When ordered SnS1.5Te0.5 (Pm, #6) (on the lattice of W2S3Te) is calculated with HSE06+D3(BJ), the calculated band gap is 0.00 eV.
We ran rigid-ion Morse (force field) on TiZrGe2O8 (Immm, #71) (at 5 GPa) and found that its volume is 10.3 Å³ per atom.